Within r2SCAN meta-GGA, amorphous Zn70Sn21W9 oxide (remark: a learned potential made the glass) is found to have a low-frequency dielectric constant of 15.085.
Ge₄₀Se₃₃Si₂₇ glass was studied in r2SCAN meta-GGA (remark: a learned potential made the glass), where its low-frequency dielectric constant equals 15.536.
Te₄₀Se₃₅Si₂₅ glass was studied in r2SCAN+rVV10 (remark: a learned potential made the glass), where its ε_s equals 9.02.
Within r2SCAN meta-GGA, Se₆₄Ge₂₀S₁₆ glass (remark: a learned potential made the glass) is found to have a low-frequency dielectric constant of 6.937.
Within r2SCAN meta-GGA, Al₀.₉₅Si₀.₀₅O₁.₃₁N₀.₁₅ glass (remark: a learned potential made the glass) is found to have a low-frequency dielectric constant of 8.826.
Within r2SCAN meta-GGA, In₂O₃-GeO₂-ZnO-HfO₂ glass (36.4 mol% GeO₂, 16.8 mol% ZnO and 7 mol% HfO₂, balance In₂O₃) (remark: a learned potential made the glass) is found to have a low-frequency dielectric constant of 14.632.
Within r2SCAN meta-GGA, As₀.₄Se₀.₆ glass (remark: a learned potential made the glass) is found to have a static relative permittivity of 13.05 and a high-frequency relative permittivity of 8.25.
Within r2SCAN meta-GGA, Si₀.₇₉Zr₀.₂₁O₀.₈N₀.₈ glass (remark: a learned potential made the glass) is found to have a low-frequency dielectric constant of 9.727.
Within r2SCAN meta-GGA, La₂O₃-HfO₂-Al₂O₃ glass (45 mol% HfO₂ and 9.3 mol% Al₂O₃, balance La₂O₃) (remark: a learned potential made the glass) is found to have a low-frequency dielectric constant of 21.083.
Within r2SCAN meta-GGA, Nb₂O₅-doped TeO₂ glass (9.9 mol% Nb₂O₅) (remark: a learned potential made the glass) is found to have a low-frequency dielectric constant of 25.668.
Al₂O₃-HfO₂-SiO₂-Nb₂O₅ glass (34.3 mol% HfO₂, 22.9 mol% SiO₂ and 6.4 mol% Nb₂O₅, balance Al₂O₃) was studied in r2SCAN meta-GGA (remark: a learned potential made the glass), where its low-frequency dielectric constant equals 11.054.
Within r2SCAN meta-GGA, ZrO₂-TiO₂-La₂O₃ glass (31.3 mol% TiO₂ and 11.7 mol% La₂O₃, balance ZrO₂) (remark: a learned potential made the glass) is found to have a low-frequency dielectric constant of 26.464.
Within r2SCAN meta-GGA, Se₃₉Te₃₈Ge₂₃ glass (remark: a learned potential made the glass) is found to have a low-frequency dielectric constant of 13.681.
Within r2SCAN meta-GGA, Te₄₀Se₂₆Ge₂₅Sb₉ glass (remark: a learned potential made the glass) is found to have a low-frequency dielectric constant of 19.885.
Within r2SCAN meta-GGA, amorphous Al66Ta25Ti9 oxide (remark: a learned potential made the glass) is found to have a low-frequency dielectric constant of 12.424.
Within r2SCAN meta-GGA, In₂O₃-SnO₂-SiO₂ glass (43.9 mol% In₂O₃ and 7.2 mol% SiO₂, balance SnO₂) (remark: a learned potential made the glass) is found to have a low-frequency dielectric constant of 15.756.
Within r2SCAN meta-GGA, Zr₀.₁₈₁₈Al₀.₁₈₁₈O₀.₆₃₆₄ glass (remark: a learned potential made the glass) is found to have a static relative permittivity of 15.85 and a high-frequency relative permittivity of 3.96.
Al₀.₆₅Si₀.₃₅O₁.₂₂N₀.₃ glass was studied in r2SCAN meta-GGA (remark: a learned potential made the glass), where its low-frequency dielectric constant equals 8.263.
Within r2SCAN meta-GGA, As₃₈Ge₃₁Se₃₁ glass (remark: a learned potential made the glass) is found to have a low-frequency dielectric constant of 15.608.
TiO₂-Sc₂O₃-SiO₂ glass (16.1 mol% SiO₂ and 14.9 mol% Sc₂O₃, balance TiO₂) was studied in r2SCAN meta-GGA (remark: a learned potential made the glass), where its low-frequency dielectric constant equals 19.541.
Within r2SCAN meta-GGA, Se₇₆As₂₄ glass (remark: a learned potential made the glass) is found to have a low-frequency dielectric constant of 9.118.
ZnO-SnO₂-MgO glass (35 mol% SnO₂ and 19 mol% MgO, balance ZnO) was studied in r2SCAN meta-GGA (remark: a learned potential made the glass), where its low-frequency dielectric constant equals 13.960.
Se₅₄Sb₂₃Si₁₅S₈ glass was studied in r2SCAN meta-GGA (remark: a learned potential made the glass), where its low-frequency dielectric constant equals 11.819.
Within r2SCAN meta-GGA, Ta₂O₅-BaO-HfO₂ glass (27.2 mol% BaO and 12.8 mol% HfO₂, balance Ta₂O₅) (remark: a learned potential made the glass) is found to have a low-frequency dielectric constant of 18.149.